Calculated properties

PBE0-D3(BJ) predicts that gaseous NI2 has a dipole moment of 1.09 D, a HOMO energy of -7.23 eV, a calculated HOMO-LUMO gap of 3.63 eV, a zero-point energy of 7.4 kJ/mol, a standard entropy at 298 K of 310 J/(mol K) and a harmonic wavenumber of the strongest infrared band of 620 cm-1.
PBE0-D3(BJ) gives gaseous HfCl3(StBu) a dipole moment of 2.97 D, a HOMO energy of -7.55 eV, a calculated HOMO-LUMO gap of 5.34 eV, a zero-point energy of 333.8 kJ/mol, a standard entropy at 298 K of 503 J/(mol K) and a harmonic wavenumber of the strongest infrared band of 1177 cm-1.
ωB97M-V without VV10//ωB97X-D3(BJ) gives gaseous SiCl3(OPh) (name: trichloro(phenoxy)silane) a dipole moment of 1.66 D.
scalar-relativistic r2SCAN predicts that a single gas-phase pair of neutral Ne and Br atoms (lowest electronic state found, positive if the Br end is positive) has a dipole moment (2.8 Å apart) of -0.19 D.
scalar-relativistic r2SCAN predicts that a single gas-phase pair of neutral Cr and Zn atoms (lowest electronic state found, positive if the Zn end is positive) has a dipole moment (1.2 Å apart) of -4.26 D, a dipole moment (1.3 Å apart) of -2.54 D, a dipole moment (1.4 Å apart) of -0.03 D, a dipole moment (1.5 Å apart) of -0.13 D, a dipole moment (1.6 Å apart) of -0.23 D and a dipole moment (1.8 Å apart) of -0.40 D.
PBE0-D3(BJ) gives gaseous Cu(acac)(N2) (acac: acetylacetonato) a dipole moment of 0.64 D, a HOMO energy of -6.31 eV, a calculated HOMO-LUMO gap of 4.86 eV, a zero-point energy of 316.4 kJ/mol, a standard entropy at 298 K of 445 J/(mol K) and a harmonic wavenumber of the strongest infrared band of 1650 cm-1.
ωB97M-V without VV10//ωB97X-D3(BJ) predicts that gaseous Zr(NHMe)(OMe)3 (name: trimethoxo(methylamido)zirconium) has a dipole moment of 0.26 D.
ωB97M-V without VV10//ωB97X-D3(BJ) gives gaseous SeCl(OMe) (name: chloro(methoxo)selenium) a dipole moment of 1.82 D.
scalar-relativistic r2SCAN gives a single gas-phase pair of neutral Mg and Kr atoms (lowest electronic state found, positive if the Kr end is positive) a dipole moment (1.8 Å apart) of 4.96 D, a dipole moment (2 Å apart) of 4.76 D, a dipole moment (2.2 Å apart) of 4.29 D, a dipole moment (2.4 Å apart) of 3.66 D, a dipole moment (2.6 Å apart) of 2.97 D and a dipole moment (2.8 Å apart) of 2.30 D.
PBE0-D3(BJ) gives gaseous GaCl2(OSiH3) a dipole moment of 0.56 D, a HOMO energy of -9.07 eV, a calculated HOMO-LUMO gap of 7.17 eV, a zero-point energy of 83.9 kJ/mol, a standard entropy at 298 K of 392 J/(mol K) and a harmonic wavenumber of the strongest infrared band of 972 cm-1.
PBE0-D3(BJ) predicts that gaseous SnCl4(AsH3) has a dipole moment of 1.46 D, a HOMO energy of -8.06 eV, a calculated HOMO-LUMO gap of 4.94 eV, a zero-point energy of 72.4 kJ/mol, a standard entropy at 298 K of 481 J/(mol K) and a harmonic wavenumber of the strongest infrared band of 2231 cm-1.
PBE0-D3(BJ) predicts that gaseous B(OtBu)3 has a dipole moment of 0.00 D, a HOMO energy of -7.86 eV, a calculated HOMO-LUMO gap of 7.63 eV, a zero-point energy of 1010.4 kJ/mol, a standard entropy at 298 K of 583 J/(mol K) and a harmonic wavenumber of the strongest infrared band of 1221 cm-1.